DFT results

| compound | system | functional | remark | log10 reaction rate (s⁻¹ per free site, from gas, 1 Torr, 25 °C) | log10 reaction rate (s⁻¹ per free site, from gas, 1 Torr, 250 °C) | log10 reaction rate (s⁻¹ per free site, from gas, 1 Torr, 600 °C) | common logarithm of the rate coefficient in s⁻¹ for crossing the barrier from the adsorbed state at 25 °C | common logarithm of the rate coefficient in s⁻¹ for crossing the barrier from the adsorbed state at 250 °C | common logarithm of the rate coefficient in s⁻¹ for crossing the barrier from the adsorbed state at 600 °C |
|---|---|---|---|---|---|---|---|---|---|
| slab of Si(111) whose top-layer atoms are each capped with one H | etch step (*Si)GeH2Cl + HCl(g) → *SiH + GeH2Cl2(g) (HCl breaking the last Ge-Si back bond), in-plane cell area of 1.15 nm² | transition-state theory on HSE06-D3(BJ)//r2SCAN+rVV10 | r2SCAN+rVV10 missed its lab check on barriers | -24.7 | -13.0 | -6.6 | -19.7 | -6.2 | 1.0 |